Computed values

NF3 on Cl-terminated Si0.5Ge0.5(100)-(2×1), with one Cl per dimer atom, not dissociated, surface concentration 0.82E14 cm-2
functional: rev-vdW-DF2//r²SCAN+rVV10
remark: not checked against measurements; one random arrangement of the alloy; at best metastable, as a reacted form is lower in r2SCAN+rVV10
adsorbate binding energy Eb (more negative = stronger binding): -0.12 eV